compound, symmetry, system, theory, result
Zn2SeS, P3m1, -, DFT-PBEsol, min. optical phonon freq. at Γ (imag. as negative) 45.00 cm^-1; mean high-frequency relative permittivity 6.638; static refractive index n(0) averaged over directions 2.576
Ta2NbVO10, Pm, -, PET-OMat-S (machine-learned potential), min. optical phonon freq. at Γ (imag. as negative) -78.54 cm^-1
LiAgH2, Pmn21, -, DFT-PBE, min. optical phonon freq. at Γ (imag. as negative) 54.94 cm^-1; mean high-frequency relative permittivity 6.368; static refractive index n(0) averaged over directions 2.523
cubic boron arsenide, -, +1.12% [001]/[110] shear strain, GFN1-xTB (tight binding), min. optical phonon freq. at Γ (imag. as negative) 698.0 cm^-1
B₄N₃P, Pmm2, -, GFN1-xTB (tight binding), min. optical phonon freq. at Γ (imag. as negative) 311.9 cm^-1
ordered MoSe₁.₅Te₀.₅, P3m1, +1.5% biaxial strain parallel to (0001), PBE+D3(BJ), min. optical phonon freq. at Γ (imag. as negative) 29.39 cm^-1
M'-YTaO4, P2/c, -0.8% biaxial strain in the (001) plane, DFT-PBE, min. optical phonon freq. at Γ (imag. as negative) 110.5 cm^-1; mean high-frequency relative permittivity 4.628; static refractive index n(0) averaged over directions 2.151
ordered WSe₀.₅Te₁.₅, P3m1, -, DFT (LDA), min. optical phonon freq. at Γ (imag. as negative) 28.48 cm^-1
AlCuNi, P3m1, -, PET-OMat-S (machine-learned potential), min. optical phonon freq. at Γ (imag. as negative) 109.0 cm^-1
TaHfC₂, P4̄m2, -, DFT-PBEsol, min. optical phonon freq. at Γ (imag. as negative) 126.2 cm^-1
Ba2TiSiO6, Fm-3m, -, rigid-ion Morse (force field), min. optical phonon freq. at Γ (imag. as negative) 123.5 cm^-1
Ti2Ta2NbRu5, P4/mmm, -, SevenNet-0 (machine-learned potential), min. optical phonon freq. at Γ (imag. as negative) 33.65 cm^-1
NiPdCoFe₃, P4mm, -, MACE-MPA-0 (machine-learned potential), min. optical phonon freq. at Γ (imag. as negative) 85.29 cm^-1
β-tridymite silica, P6₃/mmc, uniaxially strained by +0.8% along [0001], DFT-PBEsol, min. optical phonon freq. at Γ (imag. as negative) -81.70 cm^-1
lithium chromate, Cmcm, -, DFT-PBEsol, min. optical phonon freq. at Γ (imag. as negative) 91.69 cm^-1
NiPtCoFe, Pmmm, -, SevenNet-l3i5 (machine-learned potential), min. optical phonon freq. at Γ (imag. as negative) 61.50 cm^-1